At the r2SCAN+rVV10 level, WF6 adsorbed on bare rutile SnO2(110) (coverage 0.78 per nm², intact) (remark: partly dissociated, with a bond stretched by over 18%) shows a shortest bond from adsorbate F to surface Sn of 2.01 Å, a shortest bond from adsorbate W to surface O of 1.98 Å and a largest change in W-F bond length on adsorption of 0.415 Å.